r²SCAN gives Cu_Al at the coincidence-site-lattice interface between Al-terminated θ-CuAl2(001) and N-terminated WC-type TaN(0001) (most stable site, one antisite atom per 1.08 nm², matched at 3:15 surface cells, rotated by 15°, TaN strained by 0.1% and -3.7%) (remark: an idealized interface, with no sites tried inside the TaN) a distance from the Cu antisite atom to the nearest other Cu atom of 2.45 Å, a nearest-neighbour Cu-Al distance of the antisite atom of 2.54 Å, a Bader charge of the Cu antisite of -0.98 e and a volume of the Voronoi cell centered on the antisite Cu atom of 14.7 Å^3.